| compound | case | functional | remark | energy of the segregated solute minus that of the solute on a substitutional site in bulk NiSi [eV] |
|---|---|---|---|---|
| C substituting for Si at the (110) twin boundary in MnP-type NiSi | substituting for Si 1.0 Å from the boundary plane, one solute atom per 0.68 nm² | r²SCAN | not checked against measurements | -0.39 |